Calculated properties

[r2SCAN+D4] CsHgBrICl (P2_1/m) (remark: doubtful: it includes the strain energy of another functional's geometry): ΔH_f = -1.29 eV atom⁻¹
[HSE06] W2IrRh (P4/mmm) (remark: doubtful: it includes the strain energy of another functional's geometry): ΔH_f = -0.27 eV atom⁻¹
[HSE06] SrPbCuO2F2 (Cmcm) (remark: doubtful: it includes the strain energy of another functional's geometry): ΔH_f = -2.01 eV atom⁻¹
[r²SCAN] K2Pd2CoS4 (Fmmm): ΔH_f = -0.84 eV atom⁻¹
[r²SCAN] Cd3HgSe2Te2 (Amm2): ΔH_f = -0.54 eV atom⁻¹
[LAK] SnGeSi2O8 (P1) (remark: doubtful: it includes the strain energy of another functional's geometry): ΔH_f = -2.37 eV atom⁻¹
[PBEsol+D3] In5SnSb2AsTe (P1) (remark: doubtful: it includes the strain energy of another functional's geometry): ΔH_f = -0.11 eV atom⁻¹
[MS-PBEl] CrFePd5Pt (Amm2) (remark: doubtful: it includes the strain energy of another functional's geometry): ΔH_f = -0.18 eV atom⁻¹